DFT results

r²SCAN with independent particles and HSE06's gap run on orthorhombic HfZr2N4 in #63 finished: high-frequency dielectric constant ε∞ in the independent-particle approximation = 9.91, theoretical maximum solar cell efficiency for a film 500 nm thick = 13.1 %, optical absorption coefficient α at 589 nm = 19.41 per μm
r²SCAN+U with independent particles and r²SCAN+U's gap run on Dy2VO5 in P21/c finished: high-frequency dielectric constant ε∞ in the independent-particle approximation = 4.45, optical absorption coefficient α at 589 nm = 0.15 per μm, theoretical maximum solar cell efficiency for a film 50 nm thick = 2.4 %